Computed values

## rhodarsenide (AsRh₂), compare: structure
LDA against the same structure results
E − E_ref (LDA, ref: lower-energy structure in the trial report): 68 meV per atom

## ClLuO (space group P4/nmm), compare: structure
LDA against the same structure results
E − E_ref (LDA, ref: lower-energy structure in the trial report): 42 meV per atom

## Rb2KScF6 (space group R3), compare: structure
LDA against the same structure results
E − E_ref (LDA, ref: lower-energy structure in the trial report): 34 meV per atom

## F₄InNa (space group I4₁/amd), compare: structure
LDA against the same structure results
E − E_ref (LDA, ref: lower-energy structure in the trial report): -17 meV per atom

## O₂Os (space group I4/m), compare: structure
LDA against the same structure results
E − E_ref (LDA, ref: lower-energy structure in the trial report): 126 meV per atom

## AlNi (space group P2₁3), compare: structure
LDA against the same structure results
E − E_ref (LDA, ref: lower-energy structure in the trial report): 28 meV per atom

## Sr2LuSbO6 (space group Fm-3m), compare: structure
LDA against the same structure results
E − E_ref (LDA, ref: lower-energy structure in the trial report): 50 meV per atom

## BaRh₂Zn (space group R3̄m), compare: structure
LDA against the same structure results
E − E_ref (LDA, ref: lower-energy structure in the trial report): -32 meV per atom